Computed values

| Crystal | Space group | System | Theory | Remark | Result |
|---|---|---|---|---|---|
| AgCo6Cu | No. 12 | - | EAM (force field) | - | shear modulus (VRH average) 46.50 GPa; VRH Young's modulus 126.6 GPa; polycrystalline Poisson's ratio ν (Hill average) 0.361; longitudinal wave velocity of the polycrystalline aggregate 4.875 km s⁻¹; polycrystalline transverse sound velocity 2.273 km s⁻¹; θD^el 331.8 K |
| Bi4Lu2O9 | No. 12 | - | HSE06 hybrid DFT | - | calculated band-gap energy 1.9 eV |
| AuIr3Y4 | No. 123 | +2% strain applied along the [100] axis | DFT (PBEsol) | - | total energy per atom referenced to zero strain 1.351 meV/atom; applied uniaxial stress (σ > 0 for tension) 0.815 GPa |
| Ta4IrPt3Al4 | Amm2 | at 10 GPa | DFT (PBEsol) | - | density of states N(E) averaged over approximately EF ± 0.4 eV 0.556 states/eV per atom |
| CdZn7S7Se | P3m1 | - | B3PW91 | - | calculated minimum vertical band gap 2.165 eV; 50th-percentile optical transition energy 7.537 eV |
| InOSc2 | No. 166 | P = 3 GPa | DFT (PBEsol) | - | atomic volume 16 Å3/atom |
| AgAlCo2 | No. 123 | - | HSE06 hybrid DFT | doubtful: it relaxed to a cell whose proportions differ from the given one's by over 8%; without LO-TO splitting | highest phonon wavenumber at q = 0 (without LO–TO splitting) 285 cm-1 |
| Cd2Mg2SSe2Te | No. 38 | - | DFT (PBEsol) | - | atomic volume 28 Å3/atom |